Ir2AlSi [#225] by TM → computed band gap 0.0 eV
Sc2AlN3 [#139], +2.25% strain along [001], no Poisson relaxation by HSE06 hybrid DFT → mean distance to the nearest neighbour 2.123 Å, shortest distance from Al to its first shell of neighbours 2.105 Å, longest distance from Al to its first shell of neighbours 2.199 Å
Hg2Ga2S3Te [#156], pressure: 1 GPa by r2SCAN+D3(BJ) → density of states within about 0.2 eV of the Fermi level 0.458 states/eV per atom
BaTa2O6 [P-31m] by TASK → hole mass (harmonic mean over directions) 1.239 m_e
Ir3Ga2Al [#123], biaxially strained by +1.5% in the (001) plane, cell otherwise fixed by DFT (PBEsol) → lowest optical phonon at the zone centre (negative if imaginary) 65.41 cm⁻¹
V4MoAl [#123] by rev-vdW-DF2 → density of states within about 0.2 eV of the Fermi level 0.829 states/eV per atom
BaSrMg4 [#44], using the BaSrAl4 cell parameters by DFT (PBEsol) → density of states within about 0.2 eV of the Fermi level 0.770 states/eV per atom, Drude plasma energy (mean over directions) 3.276 eV, resistivity times mean free path, ρλ (mean over directions) 19.52 10⁻¹⁶ Ω m²
InAlGe2 [#123], using the InAlSn2 cell parameters by HSE06 hybrid DFT (remark: doubtful: it relaxed to a cell whose proportions differ from the given one's by over 8%) → computed band gap 0.0 eV
Cu2CdHfSe2Te2 [#42] by DFT (PBEsol) → volume 26 Å³ per atom
In3Al4P4As3 [#160], pressure: 4 GPa by HSE06 hybrid DFT → computed band gap 1.4 eV
TiZrPbSe6 [#146] by HSE06 hybrid DFT (remark: doubtful: it includes the strain energy of another functional's geometry) → energy of formation -0.9 eV per atom
BiAsSe3 [#160], pressure: 3 GPa by HSE06+D3(BJ) → computed band gap 0.4 eV
CaLaRh2 [#225] by SevenNet-0 (machine-learned potential) → energy of formation -0.6 eV per atom
Al4NAs3 [#38], under biaxial strain of +2% in the (010) plane by GFN1-xTB (tight binding) (remark: doubtful: it relaxed to a cell whose proportions differ from the given one's by over 8%) → volume 19 Å³ per atom
MnFe2Pd [#139] by OFR2 (remark: not the ground state) → density of states within about 0.2 eV of the Fermi level 0.732 states/eV per atom, mean Fermi velocity 3.857 10⁵ m/s, spin polarisation near the Fermi level -37.09 %, largest spin moment on one atom 3.455 μB
Ir2Cu5 [#12] by DFT (PBEsol) → bulk modulus 214 GPa